First-principles data

formula & case & method & remark & result \\
\hline
polar orthorhombic (Pca21) ZrO2 with Co on 6.25% of the cation sites and compensating vacancies on 3.12% of the O sites & stress-free, one quasi-random Zr30Co2O62 cell & hybrid DFT (HSE06) & - & direction-averaged clamped-strain static permittivity 24.5; ε$_{aa}$(0) at fixed strain, a being the long axis 20.6; constant-strain static dielectric constant, b-axis component 25.5; ε$_{cc}$(0) at fixed strain, c being the polar axis 27.3 \\
the gas-phase dissociative electron attachment e⁻ + WO2H(OiPr) → WO2H + OiPr⁻ & - & ωB97M-V//ωB97X-D3(BJ) & not checked against measurements & thermochemical threshold at 0 K 3.39 eV \\